First-principles data

α-cristobalite SiO2(101) with a single-silanol density of 4.9 nm⁻², band of the umbrella of CH3 bonded to O (2 modes per cell) at the reacting site after the step O-Hf(OMe)3* + H2S → O-Hf(OMe)2(SH)* + MeOH (earlier: Hf(OMe)4 monomer binds at O-H and loses OMe as MeOH), cell area 1.6 nm² by DFT-PBEsol (remark: not checked against measurements; the product may have lower forms; rough, from few k-points) -> in-plane infrared intensity I_x + I_y per cell 1.7 km/mol